Calculated properties

Q: What does PBEsol give for CsPSSe2 (space group Immm)?
A: The volume is 31.8 Å³/atom.

Q: What does PET-MAD-S 1.6 (machine-learned potential) give for ScNi4Au (space group F-43m) (+3.6% uniaxial strain along [111])?
A: The volume is 13.1 Å³/atom.

Q: What does PBEsol+SOC give for Ra2AuInO4 (space group P4/mmm)?
A: The volume is 18.7 Å³/atom.

Q: What does BEEF-vdW give for MgSc2Ta (space group Cmmm)?
A: The volume is 21.9 Å³/atom.